Simulation summary

r²SCAN predicts that one excess Cl atom in TiSi₂ [Fddd] (on the Si sublattice, displacing the host Si, axes ordered a < b < c) has a distance of the Cl defect from the nearest ideal Si lattice position of 0.04 Å.